formula & system & functional & shortest Al-Br distance (center to ligand) [Å] & longest Al-Br distance (center to ligand) [Å] & Al-C distance [Å] & smallest Br-Al-Br angle [degrees] & largest Br-Al-Br angle [degrees] & smallest Br-Al-C angle [degrees] \\
\hline
gaseous AlBr3(CO)⁺ & doublet, cation of: tribromo(carbonyl)aluminium & ωB97X-D3(BJ) & 2.178 & 2.301 & 2.150 & 79 & 132 & 102 \\